Computed values

Formula & Space group & Functional & Remark & Formation energy [eV/atom] \\
\hline
monoclinic Bi4PO4I & C2/m & DFT (LDA) & doubtful: it includes the strain energy of another functional's geometry & -1.1 \\
tetragonal Sr2TiNbSe6 & P4/mmm & DFT-PBE & - & -1.2 \\
monoclinic Fe5CrO8 & P2/m & PBE+U & - & -1.7 \\
Zr3Mn3Ge2Si & P-62m & DFT-PBE & - & -0.6 \\